Calculated properties

Crystal; Case; Functional; Remark; Result
gas-phase reaction Si(nPr)(OMe)3 → SiH(OMe)3 + propene; -; ωB97M-V//PBE0-D3(BJ); not checked against measurements; "reaction enthalpy at 298 K 127.2 kJ mol⁻¹; G(products) − G(reactants) at 298 K and 1 bar 74 kJ mol⁻¹; G(products) − G(reactants) at 500 K and 1 bar 36 kJ mol⁻¹; G(products) − G(reactants) at 700 K and 1 bar -2 kJ mol⁻¹"
gas-phase reaction GeMe4 + H2S → GeMe3(SH) + CH4; -; r2SCAN-D4//PBE0-D3(BJ); not checked against measurements; reaction enthalpy at 298 K -74.0 kJ mol⁻¹
gas-phase reaction Be(OiPr)2 → Be(OH)(OiPr) + propene; -; CCSD(T)//PBE0-D3(BJ); not checked against measurements; reaction enthalpy at 298 K 52.6 kJ mol⁻¹
the gas-phase protolysis SiH(CH3)3 + HI → SiHI(CH3)2 + CH4; -; r2SCAN-D4//ωB97X-D3(BJ); -; enthalpy of reaction at 298 K -94.9 kJ mol⁻¹
the gas-phase reaction Sc(MeCp)3 → Sc(cyclo[C(CH2)CHCHCHCH])(MeCp) + MeCpH; MeCpH: 1-methylcyclopentadiene; rev-vdW-DF2//PBE0-D3(BJ); not checked against measurements; reaction enthalpy at 298 K 181.4 kJ mol⁻¹
the gas-phase protolysis Rh(CH2CHCH2)3 + HCOOH → Rh(CH2CHCH2)2(HCOO) + CH3CHCH2; -; ωB97M-V//ωB97X-D3(BJ); this method missed its lab check on transition metals' reaction enthalpies; "enthalpy of reaction at 298 K -44.5 kJ mol⁻¹; Gibbs free energy change for the reaction at 100 °C and 1 bar -48.4 kJ mol⁻¹; Gibbs free energy change for the reaction at 200 °C and 1 bar -49.2 kJ mol⁻¹; Gibbs free energy change for the reaction at 300 °C and 1 bar -50.0 kJ mol⁻¹; Gibbs free energy change for the reaction at 400 °C and 1 bar -50.7 kJ mol⁻¹"
gas-phase reaction InCl3 + CH3OH → In(CH3O)Cl2 + HCl; -; r2SCAN-D4//ωB97X-D3(BJ); -; enthalpy of reaction at 298 K 77.5 kJ mol⁻¹
NbI5 + SiH4 → Nb(SiH3)I4 + HI (silylation, gas phase); -; PBE0-D3(BJ)//ωB97X-D3(BJ); not checked against measurements; enthalpy of reaction at 298 K 75.8 kJ mol⁻¹
gas-phase reaction B(OiPr)3 + NH3 → B(NH2)(OiPr)2 + iPrOH; -; PBE0-D3(BJ); not checked against measurements; "reaction enthalpy at 298 K 36.1 kJ mol⁻¹; entropy of reaction, ΔS_rxn (T = 298 K, P = 1 bar) 47 J/(mol K)"
gas-phase reaction SiMe(OMe)3 + HF → SiMeF(OMe)2 + MeOH; -; ωB97M-V//PBE0-D3(BJ); not checked against measurements; "reaction enthalpy at 298 K -42.7 kJ mol⁻¹; G(products) − G(reactants) at 298 K and 1 bar -49 kJ mol⁻¹; G(products) − G(reactants) at 500 K and 1 bar -55 kJ mol⁻¹; G(products) − G(reactants) at 700 K and 1 bar -60 kJ mol⁻¹"
exchange reaction Ir(acac)(CO)2 (g) + BH3 (g) → IrH(CO)2 (g) + BH2OC(CH3)(CHC(CH3)(O)) (g); acac: acetylacetonate; ωB97M-V//ωB97X-D3(BJ); not checked against measurements; "enthalpy of reaction at 298 K 8.6 kJ mol⁻¹; Gibbs free energy change for the reaction at 100 °C and 1 bar -7.5 kJ mol⁻¹; Gibbs free energy change for the reaction at 200 °C and 1 bar -12.3 kJ mol⁻¹; Gibbs free energy change for the reaction at 300 °C and 1 bar -17.1 kJ mol⁻¹; Gibbs free energy change for the reaction at 400 °C and 1 bar -21.9 kJ mol⁻¹"
the gas-phase reaction BBr3 → BBr2 + Br; -; r2SCAN+rVV10//PBE0-D3(BJ); not checked against measurements; reaction enthalpy at 298 K 400.3 kJ mol⁻¹
gas-phase reaction Al(CH2CHCH2)(C2H5)2 → Al(CH2CHCH2)(C2H5) + C2H5; -; optB88-vdW//PBE0-D3(BJ); not checked against measurements; reaction enthalpy at 298 K 284.7 kJ mol⁻¹
gas-phase reaction AlH2(dmap) → AlH2(CH3N(CH2)CH3) + CH3CHO; dmap: 1-dimethylamino-2-propoxide; RPBE//PBE0-D3(BJ); not checked against measurements; reaction enthalpy at 298 K 179.7 kJ mol⁻¹
the gas-phase protolysis IrH(CO)4 + HCl → IrCl(CO)4 + H2; -; PBE0-D3(BJ)//ωB97X-D3(BJ); the same calculation in ωB97M-V missed its lab check on transition metals' reaction enthalpies; enthalpy of reaction at 298 K 21.5 kJ mol⁻¹
the gas-phase reaction Ru(dmbd)(CO)3 → Ru(CO)3 + dmbd; dmbd: 2,3-dimethylbutadiene; rev-vdW-DF2//PBE0-D3(BJ); not checked against measurements; reaction enthalpy at 298 K 266.9 kJ mol⁻¹